DFT results

Crystal, Symmetry, Method, Result
tetragonal LaYCu, I4mm, DFT (r2SCAN), Im ε_inter at ħω = 0.5 eV 64; Im ε_inter at ħω = 0.75 eV 59; Im ε_inter at ħω = 1 eV 46; Im ε_inter at ħω = 1.25 eV 32; Im ε_inter at ħω = 1.5 eV 29; Im ε_inter at ħω = 2 eV 15
orthorhombic Mg2NiRuGe2, Ibam, DFT (r2SCAN), Im ε_inter at ħω = 3 eV 9.4; Im ε_inter at ħω = 5 eV 8.5